First-principles data

Task: estimate the PET-OMAD-S (machine-learned potential) result for BaSr2Sn3O9 (P4/mmm) (+0.8% uniaxial strain parallel to [110]).
Answer: strain energy per atom 0.595 meV/atom and axial stress under uniaxial loading (tensile positive) 1.764 GPa